Simulation summary

zircon-type LuVO₄, neutral vanadium vacancy, cell size N_atoms = 36
functional: PBE
calculated largest energy gap near the Fermi level: 1.841 eV
calculated HOMO-LUMO energy gap ΔE_HL: 0.000 eV
experiment: undoped LuVO4 (I41/amd): band gap = 3.8 eV (single crystal)

Ta3NbO10 (Cm)
functional: PBE
remark: doubtful: it includes the strain energy of another functional's geometry
mixing enthalpy with respect to Cmmm Ta₂O₅ and Cmmm Nb₂O₅: -0.519 meV/atom

D023 ZrAl₃
functional: r²SCAN
D(E) averaged from about 0.2 eV below to about 0.2 eV above E_F: 0.250 states/eV per atom

HfZrSnS6, sheet
functional: HSE06@PBE
calculated band-gap energy: 1.64 eV

Ge1 Ru1 Ti1, thin film exposing the (001) face, thickness ≈ 12 Å, indices referred to the ordered cell, Ta substituted for the outermost Ti
functional: PBEsol
mean nearest-neighbour distance: 2.601 Å
out-of-plane distance between the outermost atoms: 9.717 Å
nearest-neighbour separation between a substitutional atom and the host film: 2.576 Å

full-Heusler LiPd₂Ge, neutral Pd vacancy, cell size N_atoms = 32
functional: PBEsol
D(E) averaged from about 0.4 eV below to about 0.4 eV above E_F: 0.402 states/eV per atom

Na2HCl (C2/m), Se substituting for Cl, under +0.5% of biaxial strain in the (10-10) plane ({211} on the underlying cubic axes), 1 in 9
functional: PBEsol
net μ_spin per cell: 1 μ_B
maximum local spin moment: 0.328 μ_B

Pt1 Se1 Te1 (P3m1, trigonal), freestanding sheet, 2-layer slab
functional: PBE+D3(BJ)
remark: doubtful
workfunction: 4.04 eV